R3m InGaZnO$_4$ with 11.1% of the In atoms replaced by B (1.4×10²¹ cm⁻³), Ga and Zn in separate layers, periodic neutral dopants, undoped r2SCAN lattice, site symmetry m
functional: DFT (r2SCAN)
remark: not checked against measurements; the cell's shape limits the site symmetry; another form is close in energy, and other methods may prefer it
average B nearest-neighbor distance: 2.213 angstrom
shortest nearest-neighbour bond length at the boron atom: 1.420 angstrom
largest first-shell B–neighbor separation: 3.008 angstrom
B off-center displacement: 1.00 angstrom
mean NN distance d$_{NN}$ of the replaced atom (undoped host): 2.188 angstrom